Computed values

According to r²SCAN, the (103) surface of Cu2InGaSe4 (space group No. 121) (terminated by half a layer of Cu, with Se beneath, from the bulk band edges) has an electron affinity χ of 4.82 eV.
At the r²SCAN level, the (010) surface of Ba3Ti2O7 (space group No. 42) (BaO-terminated, with TiO2 beneath, from the bulk band edges) shows an electron affinity χ of 0.58 eV.
At the HSE06 level, the (10-1) surface of Sr2SiS4 (space group No. 11) (Sr-terminated, with S beneath, from the bulk band edges) shows an electron affinity χ of 1.09 eV.
According to r2SCAN+U, the (021) surface of LaCoB3O7 (space group No. 67) (O-terminated, with 2 Co beneath, from the bulk band edges) has an electron affinity χ of 2.68 eV.